DFT results

With DFT (r2SCAN), we obtain for the ScHfRhZn(110) surface (P4mm) (4.6 Å thick) a surface energy per unit area of 1.57 J/m^2. With r2SCAN+D3(BJ), we obtain for O substituting for S (site 2 of 6) in ScAs3S6 (P21/m) (1 in 24) an energy of substitution of -1.01 eV. With HISS+SOC, we obtain for the NiAuSnSb(11-20) surface (P3m1) (6.2 Å thick) a workfunction of 4.76 eV. With GAM, we obtain for a neutral In monovacancy (V(In)) (site 3 of 5) in ordered In0.625Al0.375P (Cm) (supercell size: 32 atoms) (remark: doubtful: the moment doesn't fit the electron count, so bands are partly filled on this k-mesh) a net μ_spin per cell of 1.226 μB and a highest spin moment of any atom of 0.346 μB. Calculations on ordered Sn0.5Ge0.5O2 (Pmmm) with DFT (LDA) (remark: doubtful: it includes the strain energy of another functional's geometry) yield a formation enthalpy of -1.81 eV/atom. Calculations on a Ta-on-Nb substitution (Ta(Nb)) in NbCoAl (I4mm) (on 1 of 9 sublattice sites) with PET-OMat-S (machine-learned potential) yield an energy of substitution of 0.01 eV. With hybrid DFT (HSE06), we obtain for a neutral Ba monovacancy (V(Ba)) (6-fold site) in Ba2Cd2Sb3 (C2/m) (supercell size: 28 atoms) a theoretical largest energy gap near the Fermi level of 0.338 eV and a theoretical energy gap between occupied and unoccupied states of 0.000 eV. Calculations on Bi substituting for Te (site 2 of 4) in HfTiSe2Te2 (P3m1) (1 in 12) with r2SCAN+D3(BJ) yield an energy of substitution of 1.35 eV. With HISS, we obtain for the Na4GaI5(100) surface (C2/m) (13.1 Å thick) a theoretical E_gap of 3.85 eV. With r2SCAN+D4, we obtain for an In-on-Cd substitution (In(Cd)) (site 1 of 3) in Cd3ZnSSe3 (Pm) (on 1 of 12 sublattice sites) an energy of substitution of 1.05 eV. With DFT (PBEsol), we obtain for a (11-20) film of WTi2VC4 (about 8 Å thick, with Ta for the outermost Ti) a workfunction of 4.36 eV. With SevenNet-0 (machine-learned potential), we obtain for a C-on-O substitution (C(O)) in rhombohedral Ba2BiTaO6 (on 1 of 18 sublattice sites) an energy of substitution of 6.89 eV. With r2SCAN-L, we obtain for ZrTi2NbN4 (P4mm) a DOS near EF (about ±0.4 eV) of 0.448 states/eV per atom. Calculations on a Si-on-Al substitution (Si(Al)) in Al2Te3 (aluminum telluride) (I4_1md) (on 1 of 12 sublattice sites) with r2SCAN+rVV10 (remark: doubtful: the run may have ended in a false, metastable or unconverged electronic or spin state) yield a net μ_spin per cell of 0.333 μB and a highest spin moment of any atom of 0.063 μB. With DFT (PBEsol), we obtain for LaScO2S (Cmcm) a formation enthalpy of -3.08 eV/atom. With PBEsol+D3, we obtain for the CdAlAsSe(11-20) surface (R3m) (6.2 Å thick) an ionisation energy of 5.30 eV.